Mo₂S₃Te (Pmm2), point defect Hᵢ⁰, 24-atom cell by HSE06 (remark: doubtful) -> calculated maximum bandgap in the neighbourhood of the Fermi energy 0.392 eV
SnBePAs (I2₁2₁2₁) by HSE06 -> calculated maximum bandgap in the neighbourhood of the Fermi energy 1.409 eV, calculated energy separation between the highest filled and lowest empty states 1.409 eV
lithium strontium chromium fluoride LiSrCrF₆ (P312), point defect V_F⁰, 27-atom cell by HSE06 -> calculated maximum bandgap in the neighbourhood of the Fermi energy 3.310 eV, calculated energy separation between the highest filled and lowest empty states 3.310 eV, M_tot per cell 10 Bohr magnetons, maximum site-projected spin moment 3.606 Bohr magnetons
SnCd₂SiO₆ (R3), point defect Cd_Sn⁰, 40-atom cell by GW (G₀W₀@r2SCAN) (remark: doubtful) -> calculated maximum bandgap in the neighbourhood of the Fermi energy 1.500 eV